First-principles data

formula & space group & system & functional & remark & result & experiment \\
\hline
intermetallic CaPtLi$_{2}$ & P4/mmm, tetragonal & - & hybrid DFT (HSE06) & - & lowest q = 0 optical phonon frequency ν$_{opt}$ (minus sign if imaginary) -68.99 cm-1 & - \\
sodium zinc chloride (NaZnCl$_{3}$) & Cmc2$_{1}$, orthorhombic & - & r2SCAN+D3(BJ) & - & lowest q = 0 optical phonon frequency ν$_{opt}$ (minus sign if imaginary) 29.47 cm-1; average ε$_{∞}$ 2.664; isotropically averaged refractive index n(λ → ∞) 1.632 & - \\
BaNiO₂ & Cmcm & +3.6% shear strain between [001] and [010] & rigid-ion Morse (force field) & doubtful: it relaxed to a cell whose proportions differ from the given one's by over 8% & lowest q = 0 optical phonon frequency ν$_{opt}$ (minus sign if imaginary) 52.82 cm-1 & - \\
intermetallic TaPd$_{2}$Al & P4/mmm, tetragonal & +2% biaxial strain parallel to (001), zero out-of-plane strain & hybrid DFT (HSE06) & - & lowest q = 0 optical phonon frequency ν$_{opt}$ (minus sign if imaginary) 106.7 cm-1 & - \\
C & Fd$\bar{3}$m, cubic & [001]–[110] shear strain: +3.38% & DFT (r2SCAN) & - & lowest q = 0 optical phonon frequency ν$_{opt}$ (minus sign if imaginary) 1277 cm-1; average ε$_{∞}$ 5.800; isotropically averaged refractive index n(λ → ∞) 2.408 & unstrained C (diamond, Fd-3m): electronic permittivity 5.7 (from n squared), refractive index 2.42 (at 514.5 nm) \\
SrRh$_{2}$B$_{2}$N & I4/mmm, tetragonal & - & DFT (r2SCAN) & - & lowest q = 0 optical phonon frequency ν$_{opt}$ (minus sign if imaginary) 126.7 cm-1 & - \\
barium silicide (BaSi$_{2}$) & P6/mmm, hexagonal & - & DFT (r2SCAN) & - & lowest q = 0 optical phonon frequency ν$_{opt}$ (minus sign if imaginary) -96.58 cm-1 & - \\
Ni$_{2}$STe & P$\bar{4}$m2, tetragonal & - & DFT (r2SCAN) & - & lowest q = 0 optical phonon frequency ν$_{opt}$ (minus sign if imaginary) 73.59 cm-1 & - \\
hexagonal Mg$_{3}$BN$_{3}$ & - & +1.5% biaxial strain parallel to (0001), zero out-of-plane strain & DFT-PBEsol & - & lowest q = 0 optical phonon frequency ν$_{opt}$ (minus sign if imaginary) 50.75 cm-1 & - \\
TlSe-type InGaTe$_{2}$ & I4/mcm, tetragonal & (110) biaxial strain, ε = -1% & DFT (r2SCAN) & doubtful: differences from other cells or methods may come from unequal k-meshes, smearings or other settings & lowest q = 0 optical phonon frequency ν$_{opt}$ (minus sign if imaginary) -56.32 cm-1 & - \\
Nb3TiRh2 & P4mm & on the lattice of Hf3TiRh2 & PET-OMat-S (machine-learned potential) & - & lowest q = 0 optical phonon frequency ν$_{opt}$ (minus sign if imaginary) 45.36 cm-1 & - \\
CaLa2ZrO6 & R3 & on the lattice of SrLa2ZrO6 & DFT (r2SCAN) & - & lowest q = 0 optical phonon frequency ν$_{opt}$ (minus sign if imaginary) 106.5 cm-1; average ε$_{∞}$ 4.095; isotropically averaged refractive index n(λ → ∞) 2.024; Δn (n$_{e}$ − n$_{o}$) -0.052 & - \\
V2AlC MAX phase & P63/mmc & -1.5% biaxial strain in the (11-20) plane & HISS & - & lowest q = 0 optical phonon frequency ν$_{opt}$ (minus sign if imaginary) 122.9 cm-1 & - \\
Al$_{2}$Se$_{2}$ClBr & Cm, monoclinic & in the Al$_{2}$Te$_{2}$ClBr lattice & rVV10 & - & lowest q = 0 optical phonon frequency ν$_{opt}$ (minus sign if imaginary) 38.21 cm-1 & - \\
LiY2AuO2Te2 & P-4m2 & +2.4% uniaxial strain along [100], other dimensions held & hybrid DFT (HSE06) & - & lowest q = 0 optical phonon frequency ν$_{opt}$ (minus sign if imaginary) 29.19 cm-1 & - \\
fluorite-type NiSi$_{2}$ & - & - & optB88-vdW & - & lowest q = 0 optical phonon frequency ν$_{opt}$ (minus sign if imaginary) 283.9 cm-1 & - \\